Simulation summary

We ran r²SCAN+rVV10 on antipolar orthorhombic (Pbca) Hf0.5Zr0.5O2 with Gd on 6.25% of the cation sites and compensating vacancies on 1.56% of the O sites (clamped to the polar phase's (001) plane at +3% biaxial strain, in its own lowest orientation, one quasi-random Hf15Zr15Gd2O63 cell) and found that its CN_eff(Gd) is 6.4, its mean bond length around Gd is 2.313 Å, its CN_eff(Hf) is 6.7, its mean bond length around Hf is 2.152 Å, its CN_eff(Zr) is 6.6 and its mean bond length around Zr is 2.164 Å. When tetragonal (P42/nmc) ZrO2 with Gd on 6.25% of the cation sites and compensating vacancies on 1.56% of the O sites (clamped to the polar phase's (111) plane at +2% biaxial strain, in its own lowest orientation, one quasi-random Zr30Gd2O63 cell) is calculated with r²SCAN+rVV10 (remark: the tetragonal cell is distorted, and is tetragonal only on average), the CN_eff(Gd) is 7.6, the mean bond length around Gd is 2.357 Å, the CN_eff(Zr) is 6.4, the mean bond length around Zr is 2.150 Å, the CN_eff(O) is 3.3 and the mean bond length around O is 2.159 Å.